Task: estimate the r²SCAN+rVV10 result for a surface Mo atom (bonded to H, O and 10 Mo, and to O of the adsorbate; 1.1 Å below the adsorbate-free surface's top heavy atom) beside the adsorbed product of the step MeOH → OMe* + H* (MeOH dissociates at a bond to H) on Mo(110) surface with a 1/2 ML (2×1) oxygen overlayer in threefold sites (coverage 0.89 per nm²) (remark: the product may have lower forms).
Answer: bond length d(Mo-H) 1.85 angstrom, bond length d(Mo-O) 2.09 angstrom, Mo-Mo bond length (min) 2.64 angstrom, longest Mo–Mo bond length 3.25 angstrom and Mo–O bond length to the adsorbate 2.22 angstrom